DFT results

## B2Ga2Al3As7 (space group R3m, #160)
HSE06 results
calculated band gap: 0.95 eV